With r2SCAN on HSE06 geometries, we obtain for Sr on Hf's site next to a vacancy of O in monoclinic HfO2 [P21/c] (charge +1, spin 1/2, on the O site with 3 Hf at a mean 2.08 Å, about C1 symmetry, nucleus: Hf with 7 O at 2.06 to 2.24 Å, 3.54 Å from the atom with the most spin) (remark: this charge is never the stable one; the isotropic part lacks core polarization) an isotropic hyperfine coupling constant of ¹⁷⁷Hf of -7.49 MHz and an axial part (A∥ − A$_{iso}$)/2 of the ¹⁷⁷Hf hyperfine tensor of -0.19 MHz.